With PBEsol+D3, we obtain for monoclinic InGa₂AlO₆ (C2/c, no. 15) (remark: doubtful: it includes the strain energy of another functional's geometry) an E_form of -2.12 eV per atom.
Calculations on the hexagonal BaRh₂In(10-10) surface (P6₃/mmc, no. 194) (12.0 Å film) with HISS yield a density of states N(E) averaged over approximately EF ± 0.2 eV of 0.191 states/eV per atom.
Calculations on orthorhombic Ti₅In₃ (Cmmm, no. 65) with HSE12s yield a density of states N(E) averaged over approximately EF ± 0.4 eV of 0.787 states/eV per atom.
Calculations on tetragonal Hf₆TiN₇ (I4/mmm, no. 139) with HSE12 yield a density of states N(E) averaged over approximately EF ± 0.4 eV of 0.265 states/eV per atom.
With HISS, we obtain for tetragonal Ba₄SbTe₂Cl (I4/mmm, no. 139) a calculated largest spacing between adjacent energy levels near the Fermi level of 1.340 eV and a calculated HOMO-LUMO energy gap ΔEHL of 1.340 eV.
Calculations on the (010) surface of KBa2BiO5 (Immm) (12.9 Å film) with vdW-DF2 yield an EA of 3.68 eV.
With r²SCAN+rVV10, we obtain for a neutral Hᵢ center in tetragonal La₂Zn₃MnGe₄ (P-4m2, no. 115) (30-atom cell) a density of states N(E) averaged over approximately EF ± 0.4 eV of 0.322 states/eV per atom, a spin polarisation near the Fermi level of -32.81 %, a cell spin magnetic moment of 10.83 μB and a largest local spin magnetic moment μ_spin of 3.811 μB.
Calculations on monoclinic NbCuTe₂ (P2₁/m, no. 11) with PBEsol yield a calculated Eg of 0.00 eV.
Calculations on an Ag_Au center (5-fold site) in orthorhombic Sr₂Au₃Zn₄Al (C222, no. 21) (1 in 9) with PET-MAD-S 1.6 (machine-learned potential) (remark: doubtful: the cells may differ in a second way, such as a distortion that only some of them made, so their differences needn't come from the stated change) yield a ΔE_sub of 0.93 eV.
Calculations on the tetragonal NbAu₂Ag(110) surface (P4/mmm, no. 123) (8.1 Å film) with r2SCAN yield a work function φ of 4.46 eV.
With HSE03, we obtain for cubic TaRhNi₄ (F-43m, no. 216) a density of states N(E) averaged over approximately EF ± 0.4 eV of 0.680 states/eV per atom.
With PBEsol, we obtain for a neutral Vac_Ag center in a sheet of AgBrCl (36-atom cell) a work function φ of 6.47 eV.
Calculations on the (10-10) surface of Sc2GeSe (R-3m) (4.4 Å film) with PBEsol yield a density of states N(E) averaged over approximately EF ± 0.2 eV of 0.680 states/eV per atom.
Calculations on a neutral Hᵢ center in orthorhombic RbC (Pnma, no. 62) (32-atom cell) with r2SCAN yield a calculated largest spacing between adjacent energy levels near the Fermi level of 2.360 eV and a calculated HOMO-LUMO energy gap ΔEHL of 1.085 eV.
With OFR2, we obtain for orthorhombic Fe₅CoPt₄ (Pmmm, no. 47) a net spin moment of 1.73 μB/atom.
Calculations on tetragonal K₂TeCl₄I₂ (I4/mmm, no. 139) with r2SCAN yield a threshold energy for strong absorption (10 per micrometer) of 2.366 eV, a 589 nm reflectivity of 21.28 %, an optical constant n at 589 nm of 2.713, an extinction coefficient κ (λ = 589 nm) of 0.002 and an optical constant n at 193 nm of 1.204.
Calculations on Ca3Mn2O7 (Cmc21) with PBEsol+DMFT (remark: not the ground state) yield a maximum PM-phase persistent d-shell moment of 2.919 μB and a max. d-shell μ_inst of 3.128 μB.
With PBEsol, we obtain for orthorhombic Ba₂SrCaP₂O (Immm, no. 71) a conduction-band effective mass of 0.17 m_0.
Calculations on Mg2HfTiN4 (P2/m) with HSE06 yield a calculated Eg of 1.58 eV.
Calculations on orthorhombic ZrNiIr (Imma, no. 74) with r2SCAN yield a density of states N(E) averaged over approximately EF ± 0.4 eV of 0.944 states/eV per atom.
With r²SCAN+rVV10, we obtain for the orthorhombic Sc₂S₃(010) surface (Fddd, no. 70) (10.3 Å film) an ionization potential (IP) of 5.84 eV.
Calculations on the tetragonal Mg₃RhAg₂(101) surface (P4/mmm, no. 123) (9.1 Å film) with MS1 yield a work function φ of 3.75 eV.
With r2SCAN, we obtain for a Ge_P center (next to 1 Ga and 3 In) in orthorhombic InGa₂P₃ (Pmn2₁, no. 31) (1 in 12) a lattice constant a of 3.918 Å, a lattice constant b of 12.03 Å, a lattice constant c of 5.638 Å, an average distance from the dopant site to its 4 nearest neighbors of 2.537 Å and an atomic volume change ΔΩ/Ω0 of 0.799 %.
Calculations on the tetragonal WPt₈(001) surface (I4/mmm, no. 139) (3.9 Å film) with r2SCAN yield an average nearest-neighbor distance ⟨dNN⟩ of 2.571 Å, a slab thickness between the outermost nuclei of 2.503 Å and a separation of the closest pair of atoms of 2.565 Å.